[B1WC] Lu4Te3O4 in C2/m: index of refraction at 193 nm = 2.364, Im(ñ) at 193 nm = 1.548
[GGA-PBEsol] AuAgF6 in R-3, mercury dopant on a gold site (HgAu), substitution level 1/4: index of refraction at 193 nm = 0.920